Calculated properties

Task: estimate the PET-OMat-S+D3(BJ) (machine-learned potential) result for MoSeTe (space group R3m).
Answer: elastic tensor component C44 21.61 GPa and isotropic Poisson ratio (VRH) 0.216

Task: estimate the PET-MAD-S 1.6 (machine-learned potential) result for ordered Sn0.5Si1.5GeC (space group P3m1) (-2% equibiaxial strain in (0001)).
Answer: E(ε) − E(0) 9.510 meV per atom and average in-plane stress (tensile positive) -4.618 GPa